Simulation summary

| compound | space group | functional | result |
|---|---|---|---|
| CdHfBr6 | P-31c | r2SCAN+rVV10 | nearest neighbours (Hf–Br) 2.62 Å; nearest neighbours (Cd–Br) 2.77 Å |
| elpasolite Rb2KScF6 | Fm-3m | r2SCAN | nearest neighbours (Sc–F) 2.01 Å; nearest neighbours (K–F) 2.50 Å; nearest neighbours (Rb–F) 3.20 Å |
| Cu2BS3 | Cmc2_1, orthorhombic | r2SCAN | nearest neighbours (B–S) 1.91 Å; nearest neighbours (Cu–S) 2.23 Å |
| zinc silicide (Zn8Si) | I4/mmm, tetragonal | r2SCAN | nearest neighbours (Zn–Zn) 2.72 Å; nearest neighbours (Zn–Si) 2.73 Å |
| Ag2CoI4 | I-42m | r2SCAN+U+rVV10 | nearest neighbours (Co–I) 2.62 Å; nearest neighbours (Ag–I) 2.81 Å |
| vanadium nickel carbide (V4Ni2C) | Fd-3m, cubic | r2SCAN | nearest neighbours (V–C) 2.02 Å; nearest neighbours (V–Ni) 2.35 Å |
| Ra2NpCmO6 | C2/m | r2SCAN | nearest neighbours (Np–O) 2.14 Å; nearest neighbours (Cm–O) 2.33 Å; nearest neighbours (Ra–O) 2.80 Å |
| La4CuAl3O12 | Im-3m | r2SCAN | nearest neighbours (Al–O) 1.86 Å; nearest neighbours (Cu–O) 1.94 Å; nearest neighbours (La–O) 2.69 Å |
| Mg3GeI8 | R-3m, rhombohedral | r2SCAN+rVV10 | nearest neighbours (Mg–I) 2.93 Å; nearest neighbours (Ge–I) 2.98 Å |
| Ca-La-Ag compound CaLa3Ag4 | P4/mmm, tetragonal | r2SCAN | nearest neighbours (Ca–Ag) 3.27 Å; nearest neighbours (La–Ag) 3.27 Å |
| Ti-Rh-In compound Ti3Rh2In3 | P-62m, hexagonal | r2SCAN | nearest neighbours (Ti–Rh) 2.67 Å; nearest neighbours (Rh–In) 2.84 Å |
| scandium selenide (ScSe2) | C2/m, monoclinic | r2SCAN | nearest neighbours (Se–Se) 2.34 Å; nearest neighbours (Sc–Se) 2.69 Å |
| Ti-Nb-In compound TiNbIn | C2/m, monoclinic | r2SCAN | nearest neighbours (Ti–Nb) 2.77 Å; nearest neighbours (Nb–In) 2.95 Å |
| Mo2CoPt | Pmm2 | r2SCAN | nearest neighbours (Mo–Co) 2.67 Å; nearest neighbours (Mo–Pt) 2.70 Å |
| NaPuO2(CO3) | P63/mmc | r2SCAN | nearest neighbours (C–O) 1.28 Å; nearest neighbours (Pu–O) 1.80 Å; nearest neighbours (Na–O) 2.83 Å |
| magnesium nickel iridium boride (Mg3Ni2Ir3B) | P-62m, hexagonal | r2SCAN | nearest neighbours (Ir–B) 2.22 Å; nearest neighbours (Mg–Ni) 2.55 Å |